Calculated properties

Compound, Theory, Remark, Result
R-3m Bi(0001) on P63/mmc Zn(0001), r2SCAN+rVV10, -, work of interfacial separation 0.58 J/m²; minimum interfacial distance 2.92 Å; work function difference (Bi minus Zn) -0.11 eV
Pnma Sb2Se3(100) deposited on F-43m CuI(100), r2SCAN+rVV10, -, work of interfacial separation 0.23 J/m²; minimum interfacial distance 2.33 Å; interface dipole (ID) -0.83 eV
Fm-3m HfO2(111) deposited on P42/nmc HgI2(001), r2SCAN+rVV10, -, work of interfacial separation 0.28 J/m²; minimum interfacial distance 3.01 Å; interface dipole (ID) 0.33 eV
CuAu(101)/Ti-terminated TiB2(0001), r2SCAN+rVV10, -, work of separation (WoS) 4.19 J/m²; work of adhesion (limited to the metal's work of cohesion) 2.81 J/m²; contact angle (CA) 0 deg; interlayer distance at the interface 2.21 Å
P4/mmm MnPt(001) deposited on I-42d ZnSiAs2(100), r2SCAN+rVV10, this method failed a lab check: work of separation, work of interfacial separation 2.14 J/m²
P6422 TaSi2(10-10) deposited on Pm-3m VRh3(110), r2SCAN+rVV10, -, work of interfacial separation 5.67 J/m²; minimum interfacial distance 2.39 Å; work function difference (TaSi2 minus VRh3) -0.51 eV
R-3 La4Ti3O12(0001) deposited on R-3 Te4O9(0001), r2SCAN+rVV10, -, work of interfacial separation 0.93 J/m²; minimum interfacial distance 2.65 Å; interface dipole (ID) -0.92 eV
P-4m2 AlInP2(100) [zincblende (110)] on P43212 Cu2S(100), r2SCAN+rVV10, -, work of interfacial separation 0.88 J/m²; minimum interfacial distance 2.29 Å; interface dipole (ID) -0.08 eV
Tl(0001)/B-terminated ZrB2(0001), r2SCAN+rVV10, -, work of separation (WoS) 2.03 J/m²; work of adhesion (limited to the metal's work of cohesion) 0.94 J/m²; contact angle (CA) 0 deg; interlayer distance at the interface 2.36 Å
P-6m2 WC(11-20) deposited on P42/mnm TaO2(100), r2SCAN+rVV10, -, work of interfacial separation 5.42 J/m²; minimum interfacial distance 2.13 Å; work function difference (WC minus TaO2) 0.39 eV
Fm-3m Co2MnGa(111) deposited on Cmcm HfTe5(010), r2SCAN+rVV10, -, work of interfacial separation 2.20 J/m²; minimum interfacial distance 2.48 Å; work function difference (Co2MnGa minus HfTe5) -0.62 eV
P6/mmm YSi2(11-20) on Fm-3m Pb(111), r2SCAN+rVV10, -, work of interfacial separation 0.90 J/m²; minimum interfacial distance 2.87 Å; work function difference (YSi2 minus Pb) 0.11 eV
Fm-3m NbN(100) deposited on I-42m Cu2CdGeTe4(001), r2SCAN+rVV10, this method failed a lab check: work of separation, work of interfacial separation 0.94 J/m²
Cmcm VB(010) deposited on Fd-3m Ti2C(100), r2SCAN+rVV10, -, work of interfacial separation 6.23 J/m²; minimum interfacial distance 1.99 Å; work function difference (VB minus Ti2C) -0.10 eV
P63/mmc PtSn(10-10) deposited on P63/mmc La(0001), r2SCAN+rVV10, -, work of interfacial separation 2.65 J/m²; minimum interfacial distance 3.02 Å; work function difference (PtSn minus La) 1.13 eV
La(111)/TaC(001), r2SCAN+rVV10, -, work of separation (WoS) 2.57 J/m²; work of adhesion (limited to the metal's work of cohesion) 1.70 J/m²; contact angle (CA) 0 deg; interlayer distance at the interface 2.50 Å
Fm-3m NiSi2(111) on P21/c Ba3As14(010), r2SCAN+rVV10, this method failed a lab check: work of separation, work of interfacial separation 0.84 J/m²
Fm-3m YSe(100) deposited on Pnma Sr2Sn(001), r2SCAN+rVV10, this method failed a lab check: work of separation, work of interfacial separation 0.78 J/m²
Cmcm Ta3N5(110) on P63mc GaN(11-20), r2SCAN+rVV10, -, work of interfacial separation 1.66 J/m²; minimum interfacial distance 1.93 Å; interface dipole (ID) -0.50 eV
Pt(001)/NiSi(011), r2SCAN+rVV10, this method failed its lab check, work of separation (WoS) 4.37 J/m²; work of adhesion (limited to the metal's work of cohesion) 4.37 J/m²; contact angle (CA) 42 deg
Ag(111) on PbF2(110) (fluorite structure), r2SCAN+rVV10, this method failed a lab check: a work of adhesion's change between two substrates, work of separation (WoS) 0.47 J/m²; work of adhesion (limited to the metal's work of cohesion) 0.47 J/m²; contact angle (CA) 128 deg
Pbam Ca2SnO4(101) deposited on Pna21 MgSiN2(100), r2SCAN+rVV10, -, work of interfacial separation 1.66 J/m²; minimum interfacial distance 1.68 Å; interface dipole (ID) -1.02 eV
Mo(110) on Ti-ended Ti3AlC2(0001) (312 MAX structure), r2SCAN+rVV10, -, work of separation (WoS) 4.87 J/m²; work of adhesion (limited to the metal's work of cohesion) 4.87 J/m²; contact angle (CA) 64 deg; interlayer distance at the interface 2.46 Å
P63/mmc MoTe2(0001) deposited on P42/nmc ZrO2(101), r2SCAN+rVV10, -, work of interfacial separation 0.51 J/m²; minimum interfacial distance 3.26 Å; interface dipole (ID) -0.50 eV